First-principles data

- LiCaAs [P-62m], (20-21) surface: r²SCAN surface energy γ 0.89 J m⁻²
- O5RuSi [C2/m, #12]: r2SCAN+rVV10 average volume per atom 13.6 A^3/atom